Calculated properties

Crystal & Symmetry & Case & Theory & Result \\
\hline
Al₆P₅As & P3m1 & - & PET-OMat-S (machine-learned potential) & C44 38.22 GPa; Hill-averaged Poisson ratio 0.259; empirical-model Hv 6.817 GPa; speed of sound (longitudinal, polycrystalline) 7.390 km/s; S-wave velocity of the polycrystalline material 4.212 km/s; Debye temperature from elastic wave velocities 502.8 K \\
La₅Si₃ & I4/mcm & - & PET-OMat-S (machine-learned potential) & ΔH_f -0.60 eV/atom \\
InGaAlP₃ & P3m1 & +1% biaxial strain parallel to (0001) & PBEsol & E_strain 2.229 meV atom⁻¹; mean in-plane stress (negative in compression) 1.607 GPa \\
Pb₃S₂Se & I4/mmm & -1% biaxial strain parallel to (001) & GLLB-SC & calculated direct gap E_g,dir 0.699 eV \\